Computed values

At the DFT (r2SCAN) level, RbCs2AsBr6 (No. 225) shows a hole mass (harmonic mean over directions) of 1.149 m_e.